DFT results

- H_i defect in amorphous In-Ga-Zn oxide, cation ratio In:Ga:Zn = 1:2:1, realization no. 8 of the 171-atom cell: HISS + transition-state theory with r2SCAN prefactors (remark: a learned potential made the glass; the activation energy is too high, to judge by measurements; the highest saddle's energy is only estimated) activation energy of the defect's diffusivity (charge +1, 100 to 400 °C) 1.73 eV, log10 of the diffusivity's Arrhenius prefactor in cm²/s (charge +1, 100 to 400 °C) -0.8
- interstitial hydrogen impurity at the Σ9 (114)[1-10] symmetric tilt grain boundary in body-centred cubic molybdenum, one hydrogen atom for every 0.21 nm² of grain boundary, elongated normal to it at 0 K with transverse dimensions constrained, 36-site bicrystal of least width 4.5 Å, boundaries separated by 14 Å, strain based on the clean bicrystal's length, positive values tensile: r2SCAN (remark: not fully relaxed) normal stress (at 14.25% strain) 18.9 GPa, normal stress (at 15% strain) 16.4 GPa
- N at the fcc Ir Σ9 (221)[1-10] symmetric tilt GB, 0.89 nm² per solute atom: r2SCAN (remark: this method missed its lab check) segregation energy from an interstitial site in bulk Ir (negative if bound) (most stable site) -1.14 eV
- Hf<sub>0.5</sub>Zr<sub>0.5</sub>O<sub>2</sub> + 12.5 at.% Lu + 12.5 at.% Nb (cation basis), orthorhombic Pbca, antipolar, σ = 0, single SQS configuration, Hf<sub>12</sub>Zr<sub>12</sub>Lu<sub>4</sub>Nb<sub>4</sub>O<sub>64</sub>: r2SCAN+rVV10 (remark: not checked against measurements) shortest edge of the pseudocubic cell 5.011 Å, middle edge of the pseudocubic cell 5.073 Å, longest edge of the pseudocubic cell 5.237 Å
- dissociation of ZnBrI into ZnBr and I in the gas phase: PBE0-D3(BJ)//ωB97X-D3(BJ) (remark: not checked against measurements) bond dissociation energy at 0 K 3.20 eV
- monoclinic HfO2 (P21/c), Br on O's site, on the O site with 3 Hf neighbours at a mean 2.08 Å, net spin 0 μB at charge +1 and 1 μB at charge 0: HSE06 (remark: the host also self-traps holes; such values missed their lab check) emission width at 0 K (hole capture at charge 0) 0.51 eV
- surface step AlH(CH<sub>3</sub>)<sub>2</sub>* + ScI<sub>3</sub>* → AlH(CH<sub>3</sub>)<sub>2</sub>I* + ScI<sub>2</sub>* on the Al/Sc-terminated (111) face of Al<sub>3</sub>Sc: harmonic transition-state theory on RPBE//rev-vdW-DF2 (remark: the saddle is only one stage's, and another may be higher; DFT didn't follow the whole path) log10 of the forward rate constant in s⁻¹ (200 °C, per site at unit coverages) 2.1, log10 of the forward rate constant in s⁻¹ (300 °C, per site at unit coverages) 3.8, log10 of the forward rate constant in s⁻¹ (400 °C, per site at unit coverages) 5.0, log10 of the backward rate constant in s⁻¹ (300 °C, per site at unit coverages) 11.1
- Ni + Hf system (two neutral atoms in free space), lowest state found, impact parameter b = 0, vs. E<sub>cm</sub>: scalar-relativistic CCSD(T) (remark: not checked against measurements; lacks spin-orbit coupling, which matters here) distance of closest approach (at 1 eV) 1.672 Å, distance of closest approach (at 30 eV) 1.270 Å, distance of closest approach (at 100 eV) 1.047 Å
- reaction Ti(Cp)* + H* → Ti* + CpH* on N/Ti-terminated TiN(100): harmonic transition-state theory on optB88-vdW//rev-vdW-DF2 (remark: the same calculation in rev-vdW-DF2 missed its lab check on barriers) log10 of the backward rate constant in s⁻¹ (300 °C, per site at unit coverages) 12.0
- gas-phase reaction SnH2(NCMe) → SnH2 + MeCN, NCMe: acetonitrile: ωB97M(2)//PBE0-D3(BJ) (remark: not checked against measurements) bond dissociation enthalpy at 298 K 58.6 kJ/mol
- 2D MoS<sub>2</sub> (one monolayer thick) after uptake of 8.6 O atoms per nm², 1.40 nm² surface cell: r2SCAN+rVV10 (remark: a rebuilt layer, which a real surface needn't reach) mean Bader charge (added O bonded to 1 S) -1.31 e, mean O-S bond length (added O bonded to 1 S) 1.434 Å
- thermal atomic layer deposition of Al<sub>3</sub>Ta on Al-terminated Al<sub>3</sub>Ta(110) using Ta(CH<sub>3</sub>O)<sub>5</sub> followed by Al(CH<sub>3</sub>CH(CH<sub>2</sub>)CH<sub>3</sub>)3, doses: 10 Pa for 2 s then 100 Pa for 10 s, with 5 s purges: a mean-field microkinetic model on r2SCAN+rVV10//rev-vdW-DF2 (worse than guessing on published processes) (remark: this model missed its lab check; the model has no sink for the precursor's carbon, so any that stays limits growth; saturation is unsure, as dense layers rebuild the surface; the cycles deposit an excess of the co-reactant's metal, off the film's composition, with solid Al2O3 favoured; the co-reactant alone keeps depositing its own metal) net Al growth per cycle (200 °C) 2300 atoms/nm², net Ta growth per cycle (200 °C) 0.92 atoms/nm²
- gaseous W(CO)5(CNMe), name: pentacarbonyl(methyl isocyanide)tungsten: PBE0-D3(BJ)//ωB97X-D3(BJ) (remark: not checked against measurements) vertical ionization energy 7.72 eV, adiabatic ionization energy 7.65 eV
- zinc selenide (F-43m, No. 216), 1/2[110](001) slip, interplanar spacing 1.42 Å at the slip plane: HSE06 on r2SCAN geometries (remark: not checked against measurements) unstable stacking fault energy (relaxed only along the normal) 1696 mJ/m²
- H* + Ti(CH<sub>3</sub>)Br<sub>3</sub>* → CH<sub>4</sub>* + TiBr<sub>3</sub>* on Al-terminated Al<sub>3</sub>Ti(110): harmonic transition-state theory on r2SCAN+rVV10//rev-vdW-DF2 (remark: the same calculation in rev-vdW-DF2 missed its lab check on barriers) log10 of the forward rate constant in s⁻¹ (200 °C, per site at unit coverages) 3.0, log10 of the forward rate constant in s⁻¹ (300 °C, per site at unit coverages) 4.9, log10 of the forward rate constant in s⁻¹ (400 °C, per site at unit coverages) 6.2
- gaseous SiCpMe3⁺, doublet, cation of: (cyclopentadienyl)trimethylsilane: ωB97X-D3(BJ) zero-point energy 5.315 eV
- silicon (100)-(2×1) surface in which every dimer carries one OH group and one hydrogen atom (OH always on the same side of the row), reaction O-[C3H9Si]* + Ru(EtCp)2 → O-Ru(EtCp)* + [C3H9Si]EtCp (Ru(EtCp)2 = bis(ethylcyclopentadienyl)ruthenium) at a full inhibitor layer of (dimethylamino)trimethylsilane (bound by SiMe3(NMe2) + H* → SiC3H9* + C2H7N; 3.4 per nm²), less one molecule per cell,, 1.18 nm² supercell: optB88-vdW//r2SCAN+rVV10 (remark: not checked against measurements; from a constrained structure, not a true saddle) transition-state energy (relative to the separated reactants) 3.64 eV, activation barrier (from the adsorbed state) 4.90 eV
- the gas-phase dissociation Mo(CO)4(PF3)⁻ → Mo(CO)4 + PF3⁻: ωB97M-V//ωB97X-D3(BJ) (remark: not checked against measurements) dissociation energy at 0 K 3.86 eV
- amorphous InGaZnO<sub>4</sub> quenched at 3 K/ps, O atom (bonded to 1 In, 1 Ga and 2 Zn; 2.78 Å from the defect) at an O vacancy (charge +2; the missing O was bonded to 2 Ga and 1 Zn; nearest metals Ga at 1.9 Å, Ga at 2.0 Å, Zn at 2.7 Å, Zn at 2.8 Å and Zn at 3.2 Å): HSE06 on r2SCAN geometries (remark: such values missed their lab check; a learned potential made the glass; the sign means little, as η is near 1) quadrupole coupling C_Q of ¹⁷O -2.84 MHz
- •Si≡Si_2O defect in the near-interface region of HfO<sub>2</sub>/SiO<sub>2</sub> on (001)-oriented Si (structural model 2), interface 1 (SiO<sub>2</sub> on the upper Si(001) face), 0.6 Å into the Si: TASK (remark: one site in one model; the same calculation in HSE06 failed its lab check) effective correlation energy U (charge 0) 0.99 eV
- 2L PtS<sub>2</sub> with antiparallel AbC-AcB stacking order, out-of-plane pressure of 4 GPa, stacking labeled bottom to top, anions in uppercase: LDA (remark: not checked against measurements) valence band maximum relative to the vacuum above -5.613 eV, conduction band minimum relative to the vacuum above -4.838 eV
- aqueous-phase hydrolysis of the Si-O linkage by H<sub>3</sub>O⁺ in the Si(OSiH<sub>3</sub>)F<sub>2</sub>-OSiH<sub>3</sub> cluster representing SiO<sub>2</sub>, 3 additional explicit water molecules, 1 M etchant, associative mechanism: PBE0-D3(BJ)/SMD//B3LYP-D4 (remark: this method missed its lab check; probably too high, as the hydronium must stay beside the bond) Gibbs energy barrier at 25 °C (largest rise from the reactants or any minimum reached first) 80.3 kJ/mol, log10 of the Eyring rate per bond in s⁻¹ (25 °C, 1 mol/L of etchant) -1.3
- near-interface interstitial H atom in the pseudomorphic Al<sub>0.5</sub>Ga<sub>0.5</sub>N-on-GaN(0001) stack, 2.4 Å into the Al0.5Ga0.5N from interface 1, the Ga face, (0001), of GaN against Al0.5Ga0.5N, bonded to 1 N at charge +1, bonded to 2 Al + 1 Ga at charge -1: TASK (remark: one site in one model; a metastable level in HSE06; the same calculation in HSE06 missed its lab check) transition level above valence band of GaN (0/-1) 1.35 eV
- hydrogenated amorphous carbon (a-C:H, 36 at.% H, C<sub>96</sub>H<sub>54</sub> cell), one Ar atom: transition-state theory on r2SCAN on r2SCAN+rVV10 geometries (remark: not checked against measurements; the glass is a bond-switching model; uncertain by an order of magnitude or more; a real film may be far more permeable) log10 of the permeability in mol/(m s Pa) (dilute gas, 25 °C, median over 5 cells) -53.6, log10 of the permeability in mol/(m s Pa) (dilute gas, 200 °C, median over 5 cells) -38.9, log10 of the permeability in mol/(m s Pa) (dilute gas, 400 °C, median over 5 cells) -31.5
- gaseous MoCl2(NMe2)⁻, quintet, anion of: dichloro(dimethylamido)molybdenum: ωB97X-D3(BJ) Hirshfeld charge on the Mo atom 0.31 e, Hirshfeld charge on each Cl atom -0.45 e, Hirshfeld charge on the dimethylamido ligand -0.42 e, Hirshfeld spin population on the Mo atom 3.51, Hirshfeld spin population on each Cl atom 0.14, Hirshfeld spin population on the dimethylamido ligand 0.21
- ionizing collision of an electron with a free AlCl2(OSiH3) molecule producing AlCl(OSiH3) + Cl⁺ + 2e: PBE0-D3(BJ)//ωB97X-D3(BJ) (remark: not checked against measurements) thermochemical threshold energy at 0 K 17.84 eV
- sinoite (disilicon dinitride oxide), N antisite on the O site next to the O vacancy (NO–VO), charge +2, spin 1/2, about Cs symmetry, nucleus: Si with 1 O at 1.61 Å and 3 N at 1.70 to 1.75 Å, 4.18 Å from the atom with the most spin, mean of 2 alike: DD-PBE0 on HSE06 geometries (remark: the isotropic part lacks core polarization) isotropic ²⁹Si hyperfine coupling a -3.42 MHz, axial ²⁹Si hyperfine coupling b (A∥ = a + 2b) -0.60 MHz
- Zr + Ba system (two neutral atoms in free space), lowest-energy state found, classical scattering from the repulsive branch, Zr incident on Ba at rest, as a function of laboratory energy: scalar-relativistic r2SCAN (remark: not checked against measurements) nuclear stopping cross section (at 166 eV) 459 eV Å², nuclear stopping cross section (at 499 eV) 863 eV Å², nuclear stopping cross section (at 1664 eV) 1550 eV Å², nuclear stopping cross section (at 4993 eV) 2480 eV Å²
- [Cr(OH)<sub>3</sub>(H<sub>2</sub>O)<sub>3</sub>] species in an aqueous medium, spin-3/2 octahedral complex: B3LYP-D4/C-PCM with no outer waters bond length from Cr to hydroxide 1.907 Å, shortest bond length from Cr to water 2.141 Å, longest bond length from Cr to water 2.147 Å
- gas-phase reaction Rh(allyl)(C2H4)2 → Rh(allyl)(C2H4) + C2H4: PBE0-D3(BJ) shortest Rh-C distance to the leaving ligand in the reactant 2.144 Å, longest Rh-C distance to the leaving ligand in the reactant 2.167 Å, total Wiberg-Mayer bond order to the leaving ligand 0.86, Bader charge on the leaving ligand in the reactant -0.13 e, electronic dissociation energy to unrelaxed fragments 195 kJ/mol
- isolated slab of 8 cation layers cleaved from bulk brookite TiO<sub>2</sub> parallel to (010), Miller indices referred to a 9.2 × 5.4 × 5.1 Å cell, clean surface: r2SCAN+rVV10 (remark: not checked against measurements) effective coordination number in cation layer 1 (counted from the surface, mean of both faces) 4.5, effective coordination number in cation layer 2 (counted from the surface, mean of both faces) 5.5, effective coordination number in cation layer 3 (counted from the surface, mean of both faces) 5.7, effective coordination number in cation layer 4 (counted from the surface, mean of both faces) 5.7
- bare Ru(0001) surface, ordered monolayer of the alkyne C8H6 (R-C≡CH → RCC* + ½ H2, R = phenyl), Γ = 3.17 molecules nm⁻², 1/cell: optB88-vdW on rev-vdW-DF2 geometries (remark: not checked against measurements; noisy by about 0.05 eV) work function of the uncoated surface 5.32 eV